Computed values

Hf5NbAl2C4 in P3m1 (on the lattice of Ti5NbAl2C4) was studied in PBEsol, where its N(E) within ~0.4 eV of EF equals 0.286 states/eV per atom.
Mg4La4BiAs3O2 in Amm2 was studied in r²SCAN, where its N(E) within ~0.4 eV of EF equals 0.444 states/eV per atom, its polycrystalline shear modulus in the Voigt-Reuss-Hill approximation equals 50.09 GPa, its modulus of elasticity (Hill average) equals 124.0 GPa, its polycrystalline Poisson's ratio ν (Hill average) equals 0.237, its polycrystalline longitudinal sound velocity equals 4.854 km s⁻¹ and its speed of sound (shear waves, polycrystal) equals 2.848 km s⁻¹.